DFT results

Calculations on the (110) HfTiCu surface (P4/nmm, tetragonal) (8.6 Å slab) with HISS (remark: doubtful: it includes the strain energy of another functional's geometry) yield a surface energy of 2.17 J/m2.

With HSE06, we obtain for the (010) surface of Cs2Cd2SPo2 (C2/m) (11.8 Å film) a surface energy of 0.25 J/m2.

Calculations on the (100) AgHg₂BSe₄ surface (I4̄, tetragonal) (14.4 Å slab) with PBEsol yield a surface energy of 0.44 J/m2.

With LDA, we obtain for the (110) MgTaRu₂ surface (Fm3̄m, cubic) (8.8 Å slab) (remark: doubtful: it includes the strain energy of another functional's geometry) a surface energy of 2.56 J/m2.

Calculations on the (010) surface of Sr2AuCu (P21/m) (8.9 Å film) with PET-MAD-S 1.6 (machine-learned potential) yield a surface energy of 0.68 J/m2.

With r²SCAN, we obtain for the (11-20) surface of Ru5Pt (P-6m2) (6.8 Å film) a surface energy of 3.26 J/m2.

With LDA, we obtain for the (010) SnGe₂SeTe₂ surface (Cm, monoclinic) (6.3 Å slab) (remark: doubtful: it includes the strain energy of another functional's geometry) a surface energy of 0.50 J/m2.

Calculations on the (100) CaTl₂Br₄ surface (C2/m, monoclinic) (18.3 Å slab) with r²SCAN yield a surface energy of 0.10 J/m2.

Calculations on the (110) YAgCu surface (I4mm, tetragonal) (10.0 Å slab) with PBEsol yield a surface energy of 1.08 J/m2.

Calculations on the (110) Ca₃Pt₄Ga₂ surface (C2/m, monoclinic) (7.8 Å slab) with HSEsol (remark: doubtful: it includes the strain energy of another functional's geometry) yield a surface energy of 1.19 J/m2.

Calculations on the (010) Ca₂ZrO₄ surface (Pbam, orthorhombic) (19.6 Å slab) with r2SCAN+D3(BJ)-ATM yield a surface energy of 1.43 J/m2.

Calculations on the (100) TaWN surface (P4/nmm, tetragonal) (9.2 Å slab) with r²SCAN yield a surface energy of 3.63 J/m2.